We ran r2SCAN on the (100) surface of double perovskite Ba2MgWO6 in Fm-3m and found that its surface energy is 1.30 J/m2. When FeCo₃ in Fm3̄m is calculated with r2SCAN, the mean ε2 of the transitions between bands from 800 to 2500 nm is 9.2, the mean absorption of a small sphere in water from 700 to 1350 nm is 5.7 μm² per μm³ and the mean absorption of a small sphere in water from 400 to 700 nm is 15.7 μm² per μm³. When UMoO₅ in Pcca is calculated with r²SCAN+U, the bulk modulus is 164 GPa. We ran r²SCAN+rVV10 on Ce₄ZrO₁₀ in R3̄m and found that its formation energy is -3.75 eV/atom. We ran the Bethe-Salpeter equation for an X-ray absorption spectrum (on r²SCAN's bands) on rhombohedral BaCeO₃ and found that its cross-section at the first peak of the O K edge by the Bethe-Salpeter equation is 1.50 Mb. When UPt₆Cu in P4/mmm is calculated with r2SCAN, the formation energy is -0.51 eV/atom. We ran the Bethe-Salpeter equation for an X-ray absorption spectrum (on r²SCAN's bands) on CdIn₂GeN₄ in I4̄2m and found that its cross-section at the first peak of the N K edge by the Bethe-Salpeter equation is 2.22 Mb. When SrY₂O₄ in Pnma is calculated with r²SCAN with independent particles and HSE06's gap, the Abbe number is 45.2, the spread of the onset of absorption between polarisations is 0.18 eV, the electronic permittivity by independent particles is 3.63, the limiting solar efficiency of a film 500 nm thick is 0.0 % and the absorption coefficient at 589 nm is 0.00 per μm. We ran the Bethe-Salpeter equation for an X-ray absorption spectrum (on r²SCAN's bands) on TmPO4 in I41/amd and found that its cross-section at the first peak of the O K edge by the Bethe-Salpeter equation is 2.62 Mb. When CaZr(AsO₄)₂ in I4̄m2 is calculated with HSE06, the lattice thermal conductivity in its best direction at 300 K by the Boltzmann equation in HSE06 is 10.79 W/(m K) and the rise in the lattice thermal conductivity in HSE06 at 300 K with one isotope of each element is 0.5 %. When RbScO2 in R-3m (temperature: 300) is calculated with HSE06, the lattice thermal conductivity in its best direction at 300 K by the Boltzmann equation in HSE06 is 9.41 W/(m K), the mean lattice thermal conductivity with one isotope of each element at 300 K by the Boltzmann equation in HSE06 is 8.30 W/(m K), the share of the heat-carrying phonons' scattering that is by four-phonon collisions at 300 K by the Boltzmann equation in HSE06 is 10.6 %, the free path beyond which half of the heat is carried at 300 K by the Boltzmann equation in HSE06 is 15.8 nm, the lattice thermal conductivity along a at 300 K by the Boltzmann equation in HSE06 is 9.41 W/(m K) and the lattice thermal conductivity along b at 300 K by the Boltzmann equation in HSE06 is 9.41 W/(m K). When Zr₂Se₃ in R3̄ is calculated with r2SCAN, the width of the hyperbolic range of photon energy is 0.16 eV, the chroma C* is 9, the lightness L* is 56, the redness a* is 3, the yellowness b* is -8 and the least plasma energy over polarisations is 1.13 eV.